Computed values

With r2SCAN, we obtain for orthorhombic In3As2Sb (space group Immm) (+2% (001) biaxial strain) a density of electronic states g(E) within roughly 0.2 eV on either side of the Fermi level of 0.552 states/eV per atom, a ΔE vs. the undeformed cell of 5.781 meV atom⁻¹ and a half-trace of the in-plane stress tensor (compression negative) of 1.780 GPa.

Calculations on SrLi2Ni (space group Cmcm) (on the lattice of SrLi2Pd) with PBEsol yield a density of electronic states g(E) within roughly 0.2 eV on either side of the Fermi level of 0.438 states/eV per atom, a Voigt–Reuss–Hill shear modulus of 13.29 GPa, a Young's modulus (Voigt–Reuss–Hill average) of 33.10 GPa, a Poisson's ratio (Hill) of 0.245, an isotropic aggregate VP of 3.671 km s⁻¹ and a S-wave velocity of the polycrystalline material of 2.132 km s⁻¹.

Calculations on CrB (space group Cmcm) with PBEsol yield a density of electronic states g(E) within roughly 0.2 eV on either side of the Fermi level of 0.669 states/eV per atom and an average electron speed at the Fermi level of 3.396 10⁵ m/s.

Calculations on LaPd2Al2 (space group P4/nmm) with optPBE-vdW yield a density of electronic states g(E) within roughly 0.2 eV on either side of the Fermi level of 0.727 states/eV per atom.

Calculations on cubic IrRe3 (space group Pm-3m) (+2% equibiaxial strain in (001), other strain components zero) with HSE12 yield a density of electronic states g(E) within roughly 0.2 eV on either side of the Fermi level of 0.453 states/eV per atom and an average electron speed at the Fermi level of 8.649 10⁵ m/s.

Calculations on cubic Ti7Ir (space group Fm-3m) with HSE06 (remark: doubtful: the average over energy may be far from the value at the Fermi level itself, and can even change the other way) yield a density of electronic states g(E) within roughly 0.2 eV on either side of the Fermi level of 1.141 states/eV per atom.

With PBEsol, we obtain for tetragonal Ag2LaSi2 (space group I4/mmm) a density of electronic states g(E) within roughly 0.2 eV on either side of the Fermi level of 0.258 states/eV per atom.

Calculations on tetragonal In3Pd4 (space group I4/mmm) with PBEsol yield a density of electronic states g(E) within roughly 0.2 eV on either side of the Fermi level of 0.412 states/eV per atom.

Calculations on tetragonal CuTiSc2 (space group P4/mmm) with rSCAN yield a density of electronic states g(E) within roughly 0.2 eV on either side of the Fermi level of 1.139 states/eV per atom and an average electron speed at the Fermi level of 2.435 10⁵ m/s.

With PBEsol, we obtain for monoclinic NiCa2N2 (space group C2/m) a density of electronic states g(E) within roughly 0.2 eV on either side of the Fermi level of 0.402 states/eV per atom.

With LDA, we obtain for orthorhombic In3CuAgNi3 (space group Pmm2) (lattice parameters set to Ni3AgCuAl3 values) a density of electronic states g(E) within roughly 0.2 eV on either side of the Fermi level of 0.426 states/eV per atom.

Calculations on monoclinic GaIn3S4Te2 (space group Cm) (under an applied pressure of 4.5 GPa) with r2SCAN (remark: doubtful: the average over energy may be far from the value at the Fermi level itself, and can even change the other way) yield a density of electronic states g(E) within roughly 0.2 eV on either side of the Fermi level of 0.054 states/eV per atom.

Calculations on tetragonal dizirconium silicide (space group I4/mmm) with WC yield a density of electronic states g(E) within roughly 0.2 eV on either side of the Fermi level of 0.593 states/eV per atom.

With WC, we obtain for rhombohedral RhAgSe2 (space group R-3m) a density of electronic states g(E) within roughly 0.2 eV on either side of the Fermi level of 0.393 states/eV per atom and an average electron speed at the Fermi level of 2.647 10⁵ m/s.

Calculations on hexagonal Ni3W (space group P6_3/mmc) with PBEsol yield a density of electronic states g(E) within roughly 0.2 eV on either side of the Fermi level of 0.966 states/eV per atom, a Voigt–Reuss–Hill shear modulus of 104.8 GPa, a Young's modulus (Voigt–Reuss–Hill average) of 277.9 GPa, an elastic stiffness coefficient c11 of 431.5 GPa, an elastic stiffness coefficient c12 of 225.5 GPa and an elastic stiffness coefficient c13 of 151.9 GPa.

Calculations on AgNi (space group P4/mmm) with WC yield a density of electronic states g(E) within roughly 0.2 eV on either side of the Fermi level of 1.463 states/eV per atom, an average electron speed at the Fermi level of 2.446 10⁵ m/s, a near-EF spin polarization of -55.61 % and a largest single-site spin moment (m_max) of 0.289 μ_B.

Calculations on cubic PbPtDy (space group F-43m) (lattice parameters set to DyAuPb values) with MS-B86bl yield a density of electronic states g(E) within roughly 0.2 eV on either side of the Fermi level of 3.253 states/eV per atom, an average electron speed at the Fermi level of 1.055 10⁵ m/s, a near-EF spin polarization of -69.63 % and a largest single-site spin moment (m_max) of 4.651 μ_B.

Calculations on hexagonal MgMoTiC (space group P6_3mc) (lattice parameters set to TiMoInC values) with r2SCAN+SOC yield a density of electronic states g(E) within roughly 0.2 eV on either side of the Fermi level of 0.678 states/eV per atom.

With r2SCAN+D3(BJ), we obtain for trigonal SnTaHfTe6 (space group P3m1) a density of electronic states g(E) within roughly 0.2 eV on either side of the Fermi level of 0.419 states/eV per atom.

With PBEsol, we obtain for tetragonal Ta8Si (space group I4/mmm) a density of electronic states g(E) within roughly 0.2 eV on either side of the Fermi level of 0.890 states/eV per atom.

Calculations on orthorhombic W3Mo5Nb (space group Imm2) with r2SCAN yield a density of electronic states g(E) within roughly 0.2 eV on either side of the Fermi level of 0.439 states/eV per atom.

With LDA, we obtain for trigonal MoTa2Se2Te4 (space group P3m1) a density of electronic states g(E) within roughly 0.2 eV on either side of the Fermi level of 0.747 states/eV per atom.

Calculations on rhombohedral BiSnInPd3 (space group R3) with PBEsol (remark: doubtful) yield a density of electronic states g(E) within roughly 0.2 eV on either side of the Fermi level of 0.396 states/eV per atom.

Calculations on tetragonal RhTi2 (space group I4/mmm) (under an applied pressure of 5 GPa) with vdW-DF3-opt2 yield a density of electronic states g(E) within roughly 0.2 eV on either side of the Fermi level of 0.459 states/eV per atom and an average electron speed at the Fermi level of 4.252 10⁵ m/s.